DFT results

## a-SiO2 (4.1 Si-CH3/nm²), surface O atom (bonded to Si; 4.1 Å below the adsorbate-free surface's top heavy atom) beside intact adsorbed OH, θ = 0.69 nm⁻²
r2SCAN on r2SCAN+rVV10 geometries results
remark: one small patch, and a learned potential made the glass; at best metastable, as a reacted form is lower; a bond of the surface opens
ground-state q_Bader(O): -0.85 e
spin magnetic moment localised on the oxygen site in the ground state (GS): 0.72 μ_B